DFT results

| Compound | Space group | Method | Result |
|---|---|---|---|
| Mn6AlGe | P4/mmm | DFT-r2SCAN | Bader volume averaged over Mn sites 13.6 Å^3; Bader volume averaged over Al sites 11.8 Å^3; Bader volume averaged over Ge sites 18.3 Å^3 |
| VMnCAs | P-3m1 | DFT-r2SCAN | EFG V_zz (V) 0.16 ×10²¹ V/m²; (V_xx − V_yy)/V_zz at the V site 0.87; magnitude of the V quadrupole coupling constant 0.199 MHz; highest nuclear quadrupole resonance frequency of vanadium 0.039 MHz; EFG V_zz (Mn) -1.28 ×10²¹ V/m²; (V_xx − V_yy)/V_zz at the Mn site 0.44 |
| Eu2Os3B5 | C2 | DFT-r2SCAN | free-carrier plasma energy without interband screening 1.48 eV; minimum unscreened plasma energy over polarizations 1.03 eV; lowest plasmon energy 15.53 eV; solar absorptance at zero transmittance 56 %; visible light transmission (VLT) through a 10 nm film 32 %; spectral width of the hyperbolic regime 0.00 eV |
| NaFeMo2O8 | C2/c | DFT-HSE06 | calculated smallest direct gap 3.78 eV |
| BaCa2Ti2O7 | I4/mmm | DFT-r2SCAN | effective mass of conduction electrons within the a–b plane 0.46 m0 |
| LaZnInSe3 | Cmcm | r²SCAN+rVV10 shifted to the HSE06 gap | calculated absorption onset energy minus bandgap 0.11 eV; lowest photon energy with direct absorption coefficient α_dir ≥ 10 μm⁻¹ 3.17 eV; optical absorption coefficient for vertical transitions at a wavelength of 589 nm 0.00 per μm; theoretical maximum power conversion efficiency of a 0.5 μm thick solar cell from direct absorption 17.3 % |
| CaMo2Si2C | P4/mmm | DFT-r2SCAN | electronic density of states at the Fermi level N(E_F) 0.43 per eV per atom |
| PuFeC2 | P4/nmm | DFT-r2SCAN | absorption cross section per unit volume of a small sphere in water from 400 to 700 nm 15 μm²/μm³; absorption cross section per unit volume of a small sphere in water from 700 to 1350 nm 4.4 μm²/μm³ |
| Y3Se2S2 | C2/m | r²SCAN+rVV10 | ρ × λ (worst axis) 44.0 ×10⁻¹⁶ Ω m² |
| Rb2(OH)Br | P21/m | r²SCAN+rVV10 | magnitude of the H quadrupole coupling constant 0.316 MHz; highest nuclear quadrupole resonance frequency of hydrogen 0.238 MHz; EFG V_zz (Br) -1.75 ×10²¹ V/m²; (V_xx − V_yy)/V_zz at the Br site 0.16; magnitude of the Br quadrupole coupling constant 13.0 MHz; highest nuclear quadrupole resonance frequency of bromine 6.55 MHz |
| Zr2Pd3Au | P4mm | DFT-r2SCAN | R(450 nm) 44 %; R(550 nm) 42 %; R(633 nm) 36 %; R(650 nm) 35 % |
| K2CuAuCl6 | I4/mmm | r²SCAN+rVV10 shifted to the HSE06 gap | lowest photon energy with direct absorption coefficient α_dir ≥ 10 μm⁻¹ 0.65 eV; theoretical maximum power conversion efficiency of a 0.5 μm thick solar cell from direct absorption 14.0 % |
| Cr5Rh6Si | Immm | DFT-r2SCAN | average volume per atom 13.4 Å³/atom |
| La2Pd3CuP4 | P-4m2 | DFT-r2SCAN | electronic density of states at the Fermi level N(E_F) 0.27 per eV per atom |
| La2MgPt3Sn4 | P-4m2 | DFT-r2SCAN | L* 75; CIELAB a* (+ red, − green) -2; colour coordinate b* 4; C* 4 |
| GeB3 | Imma | r²SCAN with spin–orbit coupling | valence-band spin splitting Δ_v 0.00 meV; VB spin-splitting coefficient α 0.00 eV Å; energy separation of the spin-split conduction bands 0.00 meV; spin-splitting parameter α of the conduction band 0.00 eV Å |
| CuScTeO6 | P42nm | DFT-r2SCAN | magnitude of the Sc quadrupole coupling constant 11.4 MHz; highest nuclear quadrupole resonance frequency of scandium 2.37 MHz; EFG V_zz (Te) -3.45 ×10²¹ V/m²; (V_xx − V_yy)/V_zz at the Te site 0.50 |
| V5Mo4Zn | P4/mmm | DFT-r2SCAN | bulk elastic modulus 198 GPa |
| C17H12BrNO | P-1 | r²SCAN with spin–orbit coupling | valence-band spin splitting Δ_v 0.00 meV; VB spin-splitting coefficient α 0.00 eV Å; energy separation of the spin-split conduction bands 0.00 meV; spin-splitting parameter α of the conduction band 0.00 eV Å |
| K2CdNp3O12 | P-1 | r²SCAN+U | formation energy from the elements -2.43 eV per atom |
| La3Ti2TaO11 | Pmc21 | DFT-r2SCAN | n(La 5d) per atom summed over filled states 1.1; occupied La 5d band center relative to the valence band maximum -2.52 eV; n(La 4f) per atom summed over filled states 0.2; occupied La 4f band center relative to the valence band maximum -1.37 eV; n(Ti 3d) per atom summed over filled states 2.0; occupied Ti 3d band center relative to the valence band maximum -2.81 eV |
| Sn2TeS | R-3m | r²SCAN+rVV10 | interband imaginary permittivity ε″ at 0.5 eV 11; interband imaginary permittivity ε″ at 0.75 eV 14; interband imaginary permittivity ε″ at 1 eV 25; interband imaginary permittivity ε″ at 1.25 eV 29; interband imaginary permittivity ε″ at 1.5 eV 37; interband imaginary permittivity ε″ at 2 eV 54 |
| RbCrIO6 | C2 | DFT-r2SCAN | n(O 2p) per atom summed over filled states 4.9; occupied O 2p band center relative to the valence band maximum -3.15 eV |
| Ni2CrSe6 | C2/m | r²SCAN with spin–orbit coupling | magnetocrystalline anisotropy coefficient 0.14 MJ/m³; E_MCA 0.15 meV per magnetic atom; spin-only magnetisation 0.17 T |
| ScPt5Zn4 | P4/mmm | DFT-r2SCAN | EFG V_zz (Sc) -3.45 ×10²¹ V/m²; (V_xx − V_yy)/V_zz at the Sc site 0.00; magnitude of the Sc quadrupole coupling constant 18.4 MHz; highest nuclear quadrupole resonance frequency of scandium 3.93 MHz |
| Cd(OH)Br | P63mc | DFT-HSE06 | calculated energy gap 2.90 eV |
| TiPt7Ge2 | I4/mmm | DFT-r2SCAN | n(Ge 4p) per atom summed over filled states 2.8; centroid of the occupied Ge 4p PDOS (E_F = 0) -5.11 eV |
| SrYBi2 | R-3m | r²SCAN+rVV10 | average volume per atom 34.8 Å³/atom |
| K4Y3BiSe8 | R-3m | r²SCAN+rVV10 | formation energy relative to the convex hull 1 meV per atom; crystal binding energy relative to isolated atoms 4.33 eV per atom; density ρ 4.54 g/cm^3; DFT+SOC formation energy -1.755 eV per atom |
| Y5BiSb4 | R-3m | r²SCAN+rVV10 | mean net atomic charge of Y from Bader analysis 1.73 e; mean net atomic charge of Bi from Bader analysis -1.66 e; mean net atomic charge of Sb from Bader analysis -1.75 e |
| Fr2KInCl6 | Fm-3m | r²SCAN+rVV10 | highest nuclear quadrupole resonance frequency of chlorine 10.3 MHz |
| V4OF11 | P1 | r²SCAN+U | n(V 3d) per atom summed over filled states 2.9; occupied V 3d band center relative to the valence band maximum -2.88 eV; n(O 2p) per atom summed over filled states 4.6; occupied O 2p band center relative to the valence band maximum -3.85 eV; n(F 2p) per atom summed over filled states 5.6; occupied F 2p band center relative to the valence band maximum -5.10 eV |